First-principles data

With BEEF-vdW, we obtain for the lanthanum platinum gallium silicide La2Pt3GaSi4 in No. 115 a DOS within ~0.4 eV of E_F of 0.343 states/eV per atom. With HSE, we obtain for CuGe3As4 in No. 31 a DOS within ~0.4 eV of E_F of 0.305 states/eV per atom. Calculations on the (001) face of Sc3Te2Se2 in No. 12 (13.6 Å thick film) with HISS yield a DOS within ~0.2 eV of E_F of 0.276 states/eV per atom. Calculations on the (10-10) face of La3Pt2NiIn3 intermetallic in No. 189 (19.7 Å thick film) with LDA yield a DOS within ~0.2 eV of E_F of 0.836 states/eV per atom.